Q: What does r2SCAN+rVV10 give for a full inhibitor layer of trichloro(propyl)silane (bound by Si(nPr)Cl3 + H* → SiC3H7Cl2* + HCl) on amorphous Al2O3 with 7.2 OH per nm² (1.11 nm² cell, 2.7 molecules per nm²) (remark: one patch of a glass that a learned potential made; the slab has a lower form)?
A: The diameter of the widest opening once the most weakly held molecule is removed is 4.7 Å, the fraction of the surface covered by the molecules' van der Waals spheres is 0.85, the diameter of the widest opening is 3.2 Å and the mean height of the molecules' top atoms above the surface is 5.5 Å.

Task: estimate the r2SCAN+rVV10 result for a full inhibitor layer of acetylacetone (enol) (bound by Hacac + OH* → C5H7O2* + H2O) on amorphous HfO2 surface with an OH density of 6.7 nm⁻² (A = 1.19 nm², θ = 3.3 molecules nm⁻²) (remark: one patch of a glass that a learned potential made).
Answer: diameter of the widest opening once the most weakly held molecule is removed 2.2 Å, fraction of the surface covered by the molecules' van der Waals spheres 0.90, diameter of the widest opening 1.8 Å and mean height of the molecules' top atoms above the surface 3.2 Å

Task: estimate the r2SCAN+rVV10 result for a full inhibitor layer of acetylacetone (enol) (bound by Hacac → C5H7O2* + ½ H2) on bare Cu(111) (1.48 nm² cell, 2.7 molecules per nm²).
Answer: diameter of the widest opening once the most weakly held molecule is removed 4.9 Å, fraction of the surface covered by the molecules' van der Waals spheres 0.86, diameter of the widest opening 1.4 Å and mean height of the molecules' top atoms above the surface 4.5 Å

Task: estimate the r2SCAN+rVV10 result for a full inhibitor layer of 1-hexyne (bound by BuCCH + H* → C6H11*) on amorphous SiO2 with 4.1 OH per nm² (1.45 nm² cell, 3.4 molecules per nm²) (remark: one patch of a glass that a learned potential made; the slab has a lower form; this layer may not form).
Answer: diameter of the widest opening once the most weakly held molecule is removed 3.0 Å, fraction of the surface covered by the molecules' van der Waals spheres 0.90, diameter of the widest opening 2.2 Å and mean height of the molecules' top atoms above the surface 4.6 Å

Q: What does r2SCAN+rVV10 give for a full inhibitor layer of 1,3-diisopropylimidazol-2-ylidene (bound by IiPr → C9H15N2* + ½ H2) on clean (110) surface of tungsten (A = 1.48 nm², θ = 1.3 molecules nm⁻²)?
A: The diameter of the widest opening once the most weakly held molecule is removed is 6.7 Å, the fraction of the surface covered by the molecules' van der Waals spheres is 0.71, the diameter of the widest opening is 3.4 Å and the mean height of the molecules' top atoms above the surface is 4.9 Å.

Q: What does r2SCAN+rVV10 give for a full inhibitor layer of 1,3-dimethylimidazol-2-ylidene (bound by IMe → C5H7N2* + ½ H2) on bare Ru(0001) (1.57 nm² cell, 3.8 molecules per nm²)?
A: The diameter of the widest opening once the most weakly held molecule is removed is 2.9 Å, the fraction of the surface covered by the molecules' van der Waals spheres is 0.98, the diameter of the widest opening is 0.9 Å and the mean height of the molecules' top atoms above the surface is 5.3 Å.

Task: estimate the r2SCAN+rVV10 result for a full inhibitor layer of (dimethylamino)trimethylsilane (bound by SiMe3(NMe2) + H* → SiC3H9* + C2H7N) on amorphous MoO3 with 4.1 OH/nm² (model of the native oxide on Mo) (A = 1.46 nm², θ = 2.7 molecules nm⁻²) (remark: one patch of a glass that a learned potential made).
Answer: diameter of the widest opening once the most weakly held molecule is removed 6.2 Å, fraction of the surface covered by the molecules' van der Waals spheres 0.79, diameter of the widest opening 2.3 Å and mean height of the molecules' top atoms above the surface 2.9 Å

Task: estimate the r2SCAN+rVV10 result for a full inhibitor layer of 1,2-ethanedithiol (bound by ethanedithiol → C2H5S2* + ½ H2) on clean TiN(100) surface (A = 1.78 nm², θ = 3.4 molecules nm⁻²).
Answer: diameter of the widest opening once the most weakly held molecule is removed 4.2 Å, fraction of the surface covered by the molecules' van der Waals spheres 0.92, diameter of the widest opening 1.5 Å and mean height of the molecules' top atoms above the surface 4.5 Å

Task: estimate the r2SCAN+rVV10 result for a full inhibitor layer of butanethiol (bound by BuSH + NH2* → C4H9S* + NH3) on amorphous Si3N4, surface groups: 4.3 NH2/nm² + 4.3 NH/nm² (A = 1.16 nm², θ = 2.6 molecules nm⁻²) (remark: one patch of a glass that a learned potential made; the slab has a lower form; this layer may not form).
Answer: diameter of the widest opening once the most weakly held molecule is removed 5.9 Å, fraction of the surface covered by the molecules' van der Waals spheres 0.75, diameter of the widest opening 3.0 Å and mean height of the molecules' top atoms above the surface 4.0 Å

Q: What does r2SCAN+rVV10 give for a full inhibitor layer of acetylacetone (enol) (bound by Hacac → C5H7O2* + ½ H2) on clean (110) surface of molybdenum (A = 1.54 nm², θ = 3.3 molecules nm⁻²) (remark: this form may be reached only by further steps)?
A: The diameter of the widest opening once the most weakly held molecule is removed is 2.8 Å, the fraction of the surface covered by the molecules' van der Waals spheres is 0.97, the diameter of the widest opening is 0.9 Å and the mean height of the molecules' top atoms above the surface is 4.3 Å.

Task: estimate the r2SCAN+rVV10 result for a full inhibitor layer of trimethoxy(propyl)silane (bound by Si(nPr)(OMe)3 + H* → SiC5H13O2* + CH4O) on amorphous TiO2 surface with an OH density of 4.1 nm⁻² (A = 1.46 nm², θ = 2.0 molecules nm⁻²) (remark: one patch of a glass that a learned potential made; sensitive to the site).
Answer: diameter of the widest opening once the most weakly held molecule is removed 5.1 Å, fraction of the surface covered by the molecules' van der Waals spheres 0.84, diameter of the widest opening 2.9 Å and mean height of the molecules' top atoms above the surface 4.0 Å

Task: estimate the r2SCAN+rVV10 result for a full inhibitor layer of acetic acid (bound by AcOH + OH* → C2H3O2* + H2O) on amorphous Ta2O5 surface with an OH density of 4.7 nm⁻² (A = 1.27 nm², θ = 3.9 molecules nm⁻²) (remark: one patch of a glass that a learned potential made; the slab has a lower form).
Answer: diameter of the widest opening once the most weakly held molecule is removed 5.7 Å

Q: What does r2SCAN+rVV10 give for a full inhibitor layer of (dimethylamino)trimethylsilane (bound by SiMe3(NMe2) + H* → SiC3H9* + C2H7N) on a-WO3 with 4.1 OH/nm² (W native oxide model) (A = 1.46 nm², θ = 2.7 molecules nm⁻²) (remark: one patch of a glass that a learned potential made; sensitive to the site)?
A: The diameter of the widest opening once the most weakly held molecule is removed is 5.0 Å, the fraction of the surface covered by the molecules' van der Waals spheres is 0.82, the diameter of the widest opening is 2.3 Å and the mean height of the molecules' top atoms above the surface is 3.4 Å.